Calculated properties

Task: estimate the PET-OMat, on slabs that it relaxed and DFT didn't result for PbAuCs3Ge3 (space group #25).
Answer: average surface energy of the equilibrium crystal shape from slabs relaxed only with a machine-learning potential 0.15 J m-2, fraction of the equilibrium crystal shape covered by its dominant {hkl} family, from slabs relaxed only with a machine-learning potential 52 %, equilibrium crystal shape (ECS) flatness with MLFF-only slab relaxation 1.43, Wulff shape elongation (slabs relaxed with an MLIP only) 1.31 and sphericity Ψ of the Wulff construction from MLIP-relaxed slabs without DFT relaxation 0.88

Task: estimate the PET-OMat, on slabs that it relaxed and DFT didn't result for AlLiK2H6 (space group #166).
Answer: average surface energy of the equilibrium crystal shape from slabs relaxed only with a machine-learning potential 0.31 J m-2, fraction of the equilibrium crystal shape covered by its dominant {hkl} family, from slabs relaxed only with a machine-learning potential 68 %, equilibrium crystal shape (ECS) flatness with MLFF-only slab relaxation 1, Wulff shape elongation (slabs relaxed with an MLIP only) 1.47 and sphericity Ψ of the Wulff construction from MLIP-relaxed slabs without DFT relaxation 0.89